{"formula": "CuZnOS", "sg": "P3m1, trigonal", "case": "(11-20)-oriented surface, film thickness 10.0 Å", "xc": "DFT-LDA", "density of states within about 0.2 eV of the Fermi energy [states/eV per atom]": 0.477}
{"formula": "MgSc3Au2", "sg": "P4/mmm", "xc": "MS-B86bl", "density of states within about 0.2 eV of the Fermi energy [states/eV per atom]": 0.744}
{"formula": "Y2Al", "sg": "Pnma, orthorhombic", "case": "(001)-oriented surface, film thickness 9.4 Å", "xc": "DFT (PBEsol)", "density of states within about 0.2 eV of the Fermi energy [states/eV per atom]": 1.177}
{"formula": "Co2AgCu", "sg": "R-3m, rhombohedral", "xc": "r2SCAN meta-GGA", "density of states within about 0.2 eV of the Fermi energy [states/eV per atom]": 0.503, "mean carrier speed at the Fermi energy [10⁵ m/s]": 5.441, "spin polarization around the Fermi energy [%]": -46.83, "largest single-site spin moment (m_max) [μB]": 1.980}
{"formula": "ScPd5Zn4", "sg": "P4/mmm", "case": "(110) surface, 6.7 Å film", "xc": "HSE06 hybrid DFT", "density of states within about 0.2 eV of the Fermi energy [states/eV per atom]": 0.280}
{"formula": "TiCo", "sg": "Pnma", "case": "(100) surface, 5.2 Å film", "xc": "r²SCAN+rVV10", "density of states within about 0.2 eV of the Fermi energy [states/eV per atom]": 0.689}
{"formula": "Hf2ZrCoCu2Al3", "sg": "Amm2, orthorhombic", "case": "(110)-oriented surface, film thickness 5.6 Å", "xc": "HSE06 hybrid DFT", "density of states within about 0.2 eV of the Fermi energy [states/eV per atom]": 0.477}
{"formula": "AgZn2Ga", "sg": "R3m", "case": "(11-20) surface, 4.4 Å film", "xc": "r2SCAN meta-GGA", "density of states within about 0.2 eV of the Fermi energy [states/eV per atom]": 0.345}
{"formula": "CrAg8", "sg": "I4/mmm", "case": "(001) surface, 8.1 Å film", "xc": "DFT-LDA", "remark": "doubtful", "density of states within about 0.2 eV of the Fermi energy [states/eV per atom]": 0.358, "spin polarization around the Fermi energy [%]": 6.96}
{"formula": "HfAuAl", "sg": "P6_3/mmc, hexagonal", "xc": "DFT (PBEsol)", "density of states within about 0.2 eV of the Fermi energy [states/eV per atom]": 0.815, "VRH shear modulus G [GPa]": 52.91, "polycrystalline Young's modulus (Hill) [GPa]": 141.3, "C11 [GPa]": 252.0, "C12 [GPa]": 98.76, "C13 [GPa]": 125.0}
{"formula": "Sc5RhGa4", "sg": "P4/mmm, tetragonal", "xc": "r²SCAN+SOC", "remark": "doubtful", "density of states within about 0.2 eV of the Fermi energy [states/eV per atom]": 0.415}
{"formula": "HfIrCoAl", "sg": "F-43m, cubic", "xc": "DFT (PBEsol)", "density of states within about 0.2 eV of the Fermi energy [states/eV per atom]": 0.374, "mean carrier speed at the Fermi energy [10⁵ m/s]": 3.863, "spin polarization around the Fermi energy [%]": 51.59, "VRH shear modulus G [GPa]": 83.19, "polycrystalline Young's modulus (Hill) [GPa]": 220.0, "C11 [GPa]": 282.7}
{"formula": "LaZrPd2Sb2", "sg": "P-3m1", "case": "(10-10) surface, 7.9 Å film", "xc": "r²SCAN+SOC", "density of states within about 0.2 eV of the Fermi energy [states/eV per atom]": 0.560}
{"formula": "BaIr2B2", "sg": "I4/mmm, tetragonal", "case": "(101)-oriented surface, film thickness 11.1 Å", "xc": "DFT (PBEsol)", "density of states within about 0.2 eV of the Fermi energy [states/eV per atom]": 0.469}
{"formula": "Mo5Ir4Rh", "sg": "P4/mmm, tetragonal", "case": "(110)-oriented surface, film thickness 3.9 Å", "xc": "HSE06 hybrid DFT", "density of states within about 0.2 eV of the Fermi energy [states/eV per atom]": 0.653}
{"formula": "UIr2Ge2", "sg": "P4/nmm, tetragonal", "case": "(100)-oriented surface, film thickness 6.2 Å", "xc": "DFT (PBEsol)", "remark": "not the ground state", "density of states within about 0.2 eV of the Fermi energy [states/eV per atom]": 1.396, "spin polarization around the Fermi energy [%]": 70.70}
{"formula": "MoIr4Cu3Al4", "sg": "C2, monoclinic", "case": "(100)-oriented surface, film thickness 8.1 Å", "xc": "vdW-DF3-opt1", "density of states within about 0.2 eV of the Fermi energy [states/eV per atom]": 0.560}
{"formula": "TiRh2Si", "sg": "I4/mmm", "case": "(100) surface, 5.9 Å film", "xc": "r2SCAN meta-GGA", "density of states within about 0.2 eV of the Fermi energy [states/eV per atom]": 0.561}
{"formula": "La3GeN", "case": "(100)-oriented film, ~10 Å thick, indexed on the ordered crystal's axes, outermost La replaced by Lu", "xc": "DFT (PBEsol)", "density of states within about 0.2 eV of the Fermi energy [states/eV per atom]": 0.645}
{"formula": "TaNi", "sg": "P4/nmm, tetragonal", "case": "(001)-oriented surface, film thickness 17.3 Å", "xc": "WC", "density of states within about 0.2 eV of the Fermi energy [states/eV per atom]": 0.777}
{"formula": "Mg5Cu4Zn", "sg": "P4/mmm", "xc": "optPBE-vdW", "density of states within about 0.2 eV of the Fermi energy [states/eV per atom]": 0.313}
{"formula": "CaCo4Sn6", "sg": "I-42m, tetragonal", "case": "(001)-oriented surface, film thickness 9.3 Å", "xc": "HSE06 hybrid DFT", "density of states within about 0.2 eV of the Fermi energy [states/eV per atom]": 0.278}
{"formula": "WRh8", "sg": "I4/mmm", "case": "(100) surface, 8.1 Å film", "xc": "DFT-LDA", "density of states within about 0.2 eV of the Fermi energy [states/eV per atom]": 1.185}
{"formula": "TiTe2", "sg": "P6_3mc, hexagonal", "case": "2D sheet, 2 ML", "xc": "r²SCAN+D3(BJ)-ATM+SOC", "density of states within about 0.2 eV of the Fermi energy [states/eV per atom]": 0.433}